With HSE06 hybrid DFT, we obtain for the (Ta_Hf + H_i) complex in ordered Hf0.5Zr0.5O2 (Pc) (polar orthorhombic phase, Hf and Zr in alternate (001) planes, charge -1, spin 1/2, about C1 symmetry, nucleus: O with 1 Hf at 2.09 Å, 1 H at 2.10 Å, 2 Zr at 2.10 to 2.43 Å and 1 Ta at 2.20 Å, 2.2 Å from the atom with the most spin) an a_iso(¹⁷O) of 0.31 MHz, an A_dip(¹⁷O) (A∥ = A_iso + 2A_dip) of -4.13 MHz, a ¹⁷O quadrupolar coupling constant C_Q of -1.54 MHz, an asymmetry parameter η of 0.78, a ∫(ρ↑ − ρ↓) dV over the atom's Voronoi cell of 0.038 electrons and a site-projected net spin of p character (PAW sphere) of 0.007 electrons.
Calculations on N on O's site next to Si on Zr's site in monoclinic ZrO2 (P21/c) (charge 0, spin 1/2, on the O site with 4 Zr at a mean 2.21 Å, about C1 symmetry, nucleus: O with 3 Zr at 2.05 to 2.15 Å, 3.24 Å from the atom with the most spin) with HSE06 hybrid DFT (remark: this charge is never the stable one) yield an a_iso(¹⁷O) of -2.10 MHz, an A_dip(¹⁷O) (A∥ = A_iso + 2A_dip) of -1.81 MHz, a ¹⁷O quadrupolar coupling constant C_Q of -0.68 MHz, an asymmetry parameter η of 0.44, a ∫(ρ↑ − ρ↓) dV over the atom's Voronoi cell of 0.011 electrons and a site-projected net spin of p character (PAW sphere) of 0.008 electrons.
Calculations on the (C_O + Si_Al) complex in corundum (Al2O3) (charge +1, spin 1, about C1 symmetry, nucleus: O with 4 Al at 1.85 to 2.03 Å, 2.58 Å from the atom with the most spin) with PBEsol on HSE06 geometries yield an a_iso(¹⁷O) of -15.3 MHz, an A_dip(¹⁷O) (A∥ = A_iso + 2A_dip) of -6.14 MHz, a ¹⁷O quadrupolar coupling constant C_Q of 2.45 MHz and a ∫(ρ↑ − ρ↓) dV over the atom's Voronoi cell of 0.077 electrons.
Calculations on the (C_O + Y_Hf) complex in monoclinic HfO2 (P21/c) (charge 0, spin 1/2, on the O site with 3 Hf at a mean 2.08 Å, about C1 symmetry, nucleus: O with 3 Hf at 2.06 to 2.09 Å, 2.76 Å from the atom with the most spin) with PBEsol on HSE06 geometries yield an a_iso(¹⁷O) of -11.1 MHz, an A_dip(¹⁷O) (A∥ = A_iso + 2A_dip) of -5.05 MHz, a ¹⁷O quadrupolar coupling constant C_Q of -0.71 MHz and a ∫(ρ↑ − ρ↓) dV over the atom's Voronoi cell of 0.034 electrons.
Calculations on Mn on Hf's site in HfSiO4 (I41/amd) (charge 0, spin 3/2, about C2v symmetry, nucleus: O with 1 Si at 1.64 Å, 1 Mn at 1.91 Å and 1 Hf at 2.19 Å, 1.91 Å from the atom with the most spin, mean of 2 alike) with HSE06 hybrid DFT yield an a_iso(¹⁷O) of 2.23 MHz, an A_dip(¹⁷O) (A∥ = A_iso + 2A_dip) of 5.83 MHz, a ¹⁷O quadrupolar coupling constant C_Q of 5.82 MHz, an asymmetry parameter η of 0.89, a ∫(ρ↑ − ρ↓) dV over the atom's Voronoi cell of -0.075 electrons and a spin-up minus spin-down s occupation in the atom's PAW sphere of -0.002 electrons.